* rhombohedral CBrN [R3m]: DFT (LDA) (remark: doubtful: it includes the strain energy of another functional's geometry) heat of formation 0.41 eV atom⁻¹ [experiment: CBrN (Pmmn): formation enthalpy 33.58 kcal/mol (298 K)]
* rhombohedral HfTaCSi [R3m]: SevenNet-l3i5 (machine-learned potential) bulk modulus 172 GPa
* Ge4SeTe3 [Pm], -1.6% uniaxial strain along [100]: evGW0@r2SCAN computed direct band gap 0.434 eV
* tetragonal Ga₅P₂AsSb₂ [I4̄m2]: DFT-HSE06 computed energy band gap 1.05 eV
* trigonal La₂Au₆Tl [P3̄m1]: DFT-PBEsol bulk modulus 98 GPa
* triclinic C₂₂H₁₂N₂O₂S [P1̄], at 1 GPa: r2SCAN+D3(BJ) (remark: doubtful) average electron effective mass 4.30 mₑ
* tetragonal Fe₅BSi₂ [I4/mcm]: PET-OMat-S (machine-learned potential) C44 65.31 GPa, isotropic Poisson ratio (VRH) 0.277, longitudinal wave velocity of the polycrystalline aggregate 6.639 km/s, shear sound speed (polycrystalline) 3.687 km/s, Debye temperature Θ_D from the average sound velocity 561.6 K
* delafossite CuInO2 [R-3m], +4.5% shear strain between [1-100] and [11-20]: DFT-HSE06 computed direct band gap 2.620 eV, elastic strain energy 4.925 meV atom⁻¹, τ 2.553 GPa
* tetragonal Sr₂HfSnSe₆ [P4mm]: DFT-PBEsol heat of formation -1.08 eV atom⁻¹
* HfFeGe [P63/mmc]: WC total magnetic moment per atom 0.16 μ_B/atom
* orthorhombic Ga₄N₂PSb [Amm2]: DFT-PBEsol average DOS within approximately ±0.2 eV of the Fermi level 0.160 states/eV per atom
* monoclinic Y₂Mn₂Ga₂C [C2/m]: PET-OMat-S (machine-learned potential) lowest Γ-point phonon frequency excluding acoustic modes (imaginary reported as negative) 115.5 cm^-1